compound	space group	system	method	remark	result
Fe2PdMn6 intermetallic	C2/m	-	TM	not the ground state; doubtful	density of states N(E) averaged over approximately EF ± 0.2 eV 1.091 states/eV per atom; spin polarization near the Fermi level 5.73 %; maximum spin magnetic moment on a single atom 2.455 μB
SbSe	Imm2	(010) in-plane biaxial strain of -1.5%	DFT-LDA	-	density of states N(E) averaged over approximately EF ± 0.2 eV 0.082 states/eV per atom
lutetium vanadium fluoride LuVF6	Fm-3m	-	GGA-PBEsol	doubtful: the average over energy may be far from the value at the Fermi level itself, and can even change the other way	density of states N(E) averaged over approximately EF ± 0.2 eV 0.911 states/eV per atom
antiperovskite FeCo3N	-	uniaxial strain ∥ [110]: +1.2%	SCAN	-	density of states N(E) averaged over approximately EF ± 0.2 eV 0.589 states/eV per atom; spin polarization near the Fermi level -73.53 %; maximum spin magnetic moment on a single atom 3.225 μB
copper ruthenium bromide CuRuBr6	C2/m	-	rev-vdW-DF2	-	density of states N(E) averaged over approximately EF ± 0.2 eV 0.613 states/eV per atom; spin polarization near the Fermi level -23.02 %; maximum spin magnetic moment on a single atom 1.102 μB
TaNbCo4Mo2 intermetallic	P-4m2	-	r²SCAN	doubtful: a missing or small moment may come from starting with too little spin, or none	density of states N(E) averaged over approximately EF ± 0.2 eV 1.277 states/eV per atom
Ti6RhCu intermetallic	I4/mmm	-	LAK	-	density of states N(E) averaged over approximately EF ± 0.2 eV 0.883 states/eV per atom
RuPd5 intermetallic	C2/m	-	GGA-PBEsol	-	density of states N(E) averaged over approximately EF ± 0.2 eV 1.611 states/eV per atom
β-ditantalum nitride	-	-	GGA-PBEsol	-	density of states N(E) averaged over approximately EF ± 0.2 eV 0.349 states/eV per atom
AlTaNi2	P4/mmm	-	LDA (VWN)	-	density of states N(E) averaged over approximately EF ± 0.2 eV 0.676 states/eV per atom
NiAlAsSe	R3m	-	r²SCAN	-	density of states N(E) averaged over approximately EF ± 0.2 eV 0.740 states/eV per atom; mean carrier speed at the Fermi energy 3.948 10⁵ m/s; Hill shear modulus 20.10 GPa; Hill Young's modulus EH 55.51 GPa; C11 138.8 GPa; C12 67.36 GPa
Nb2VW3 intermetallic	P4/mmm	-	HSE	-	density of states N(E) averaged over approximately EF ± 0.2 eV 0.628 states/eV per atom
strontium chromium oxide Sr2Cr2O5	Pmmm	magnetic moments reversed on every other (001) plane	r2SCAN-L	doubtful	density of states N(E) averaged over approximately EF ± 0.2 eV 0.481 states/eV per atom; spin polarization near the Fermi level -20.75 %; maximum spin magnetic moment on a single atom 3.012 μB
Ni2Ge	P63/mmc	-	vdW-DF-C09	-	density of states N(E) averaged over approximately EF ± 0.2 eV 0.625 states/eV per atom
LaVGeN	P4/nmm	-	GGA-PBEsol	-	density of states N(E) averaged over approximately EF ± 0.2 eV 0.431 states/eV per atom
Nb4Mn intermetallic	I4/m	with the lattice vectors of V4Mn	DFT-LDA	-	density of states N(E) averaged over approximately EF ± 0.2 eV 0.626 states/eV per atom
Co3FeAl4	P4/mmm	-	r²SCAN	-	density of states N(E) averaged over approximately EF ± 0.2 eV 0.390 states/eV per atom; spin polarization near the Fermi level -43.15 %; maximum spin magnetic moment on a single atom 0.562 μB
Co3AgCu4 intermetallic	Cm	+1.12% [100]/[010] shear strain	HSE	doubtful: the cells may be in different spin or electronic states, so their differences needn't come from the stated change	density of states N(E) averaged over approximately EF ± 0.2 eV 0.233 states/eV per atom; spin polarization near the Fermi level -7.54 %; maximum spin magnetic moment on a single atom 2.279 μB
strontium nickel silicide Sr2Ni4Si3	I-4m2	-	OFR2	doubtful	density of states N(E) averaged over approximately EF ± 0.2 eV 0.713 states/eV per atom
Ti3Co2Cu intermetallic	P4/mmm	-	GGA-PBEsol	-	density of states N(E) averaged over approximately EF ± 0.2 eV 1.173 states/eV per atom
ErPdAs	F-43m	-	GGA-PBEsol	-	density of states N(E) averaged over approximately EF ± 0.2 eV 2.728 states/eV per atom; mean carrier speed at the Fermi energy 0.634 10⁵ m/s; spin polarization near the Fermi level -91.99 %; maximum spin magnetic moment on a single atom 2.637 μB
TaNbPtS6	Cm	-	rev-vdW-DF2	-	density of states N(E) averaged over approximately EF ± 0.2 eV 0.440 states/eV per atom
Nb4W2CoAl	R-3m	-	r²SCAN	-	density of states N(E) averaged over approximately EF ± 0.2 eV 0.483 states/eV per atom; spin polarization near the Fermi level 10.85 %; maximum spin magnetic moment on a single atom 1.689 μB
Ga5NP2As2	R3m	with the lattice vectors of Al5NP2As2	revTPSS	-	density of states N(E) averaged over approximately EF ± 0.2 eV 0.060 states/eV per atom
PtPd	Pmmn	-	DFT-LDA	-	density of states N(E) averaged over approximately EF ± 0.2 eV 1.935 states/eV per atom; mean carrier speed at the Fermi energy 2.734 10⁵ m/s
dihafnium sulfide	P6_3/mmc	under uniaxial strain of -2.4% in the [1-100] direction, other dimensions fixed	HSE	doubtful	density of states N(E) averaged over approximately EF ± 0.2 eV 0.349 states/eV per atom
Y3Pd2Zn4 intermetallic	C2/m	-	GGA-PBEsol	-	density of states N(E) averaged over approximately EF ± 0.2 eV 0.643 states/eV per atom
Mg5Y3 intermetallic	I4/mmm	-	HSE	-	density of states N(E) averaged over approximately EF ± 0.2 eV 0.524 states/eV per atom
Cu2TeSe6	P-31m	-	TM	doubtful	density of states N(E) averaged over approximately EF ± 0.2 eV 0.585 states/eV per atom
Sc2Ni6B	Fm-3m	+1.6% uniaxial strain along [110]	r²SCAN	-	density of states N(E) averaged over approximately EF ± 0.2 eV 0.627 states/eV per atom; E(ε) − E(0) -0.607 meV/atom; uniaxial stress (+ tensile, − compressive) 0.165 GPa
cesium hafnium antimonide CsHfSb	P4/nmm	-	LDA (VWN)	-	density of states N(E) averaged over approximately EF ± 0.2 eV 1.071 states/eV per atom
ReRh5Ni2	I4/mmm	-	GGA-PBEsol	-	density of states N(E) averaged over approximately EF ± 0.2 eV 1.209 states/eV per atom; spin polarization near the Fermi level -11.87 %; maximum spin magnetic moment on a single atom 0.313 μB